Task: estimate the r2SCAN on HSE06 geometries result for Ag in an interstitial position (Agᵢ) in beta-trisilicon tetranitride (spin-1/2 center with charge -2, near-Cs symmetry) (remark: this charge is never the stable one).
Answer: total silver spin population 0.14 electrons, total nitrogen spin population 0.36 electrons and total silicon spin population 0.51 electrons

Q: What does r2SCAN on HSE06 geometries give for Ag incorporated on the Si sublattice (Ag_{Si}) in 4H-carborundum [P6₃mc] (4H host, -2 charge state, spin-1/2 center at the silicon h site, symmetry close to C1)?
A: The total silver spin population is 0.19 electrons, the total carbon spin population is 0.75 electrons and the total silicon spin population is 0.06 electrons.

Q: What does r2SCAN on HSE06 geometries give for the Ag–N complex (Ag_{Zn}–N_{O}) in wurtzite zinc monoxide [P6₃mc] (q = -1, S = 1/2, approximately C_3v symmetry)?
A: The total silver spin population is 0.24 electrons, the total nitrogen spin population is 0.54 electrons, the total oxygen spin population is 0.17 electrons and the total zinc spin population is 0.06 electrons.